First-principles data

a free-standing (100) film of 8 cation layers cut from polar orthorhombic (Pmn21) HfO2 (indexed on a 3.4 × 5.1 × 3.8 Å cell, with 2 H2O taken up on each face per 39 Å² cell) was studied in r2SCAN+rVV10 (remark: not checked against measurements), where its mean cation q_Bader (cation layer 1 from the surface, two-face average) equals 2.64 e, its mean cation q_Bader (cation layer 2 from the surface, two-face average) equals 2.67 e, its mean cation q_Bader (cation layer 3 from the surface, two-face average) equals 2.66 e and its mean cation q_Bader (cation layer 4 from the surface, two-face average) equals 2.66 e. a free-standing α-Al2O3(01-12) slab (corundum, R-3c) with 8 cation layers (Miller indices refer to a 4.8 × 4.8 × 13.0 Å cell, 1 O per 24 Å² cell on each surface replaced by 2 Cl each) was studied in r2SCAN+rVV10 (remark: not checked against measurements), where its mean cation q_Bader (cation layer 1 from the surface, two-face average) equals 2.49 e, its mean cation q_Bader (cation layer 2 from the surface, two-face average) equals 2.50 e, its mean cation q_Bader (cation layer 3 from the surface, two-face average) equals 2.52 e and its mean cation q_Bader (cation layer 4 from the surface, two-face average) equals 2.52 e. a free-standing rutile (P42/mnm) TiO2(001) slab with 10 cation layers (2 by 2 cell, each surface having taken up 4 HF for every 84 Å²) was studied in r2SCAN+rVV10 (remark: not checked against measurements), where its mean cation q_Bader (cation layer 1 from the surface, two-face average) equals 2.33 e, its mean cation q_Bader (cation layer 2 from the surface, two-face average) equals 2.35 e, its mean cation q_Bader (cation layer 3 from the surface, two-face average) equals 2.35 e, its mean cation q_Bader (cation layer 4 from the surface, two-face average) equals 2.36 e and its mean cation q_Bader (cation layer 5 from the surface, two-face average) equals 2.36 e. Within r2SCAN+rVV10, a free-standing (011) film of 8 cation layers cut from monoclinic (P21/c) Hf0.5Zr0.5O2 (Hf and Zr in alternate planes, with 3 × (O replaced by 2 F) on each face per 38 Å² cell) (remark: not checked against measurements) is found to have a mean cation q_Bader (cation layer 1 from the surface, two-face average) of 2.74 e, a mean cation q_Bader (cation layer 2 from the surface, two-face average) of 2.70 e, a mean cation q_Bader (cation layer 3 from the surface, two-face average) of 2.67 e and a mean cation q_Bader (cation layer 4 from the surface, two-face average) of 2.66 e. a free-standing α-PbO2-type (Pbcn) SnO2(100) slab with 2 cation layers (Miller indices referred to a 4.7 × 5.7 × 5.2 Å cell, clean surface) was studied in r2SCAN+rVV10 (remark: not checked against measurements), where its mean cation q_Bader (cation layer 1 from the surface, two-face average) equals 2.44 e.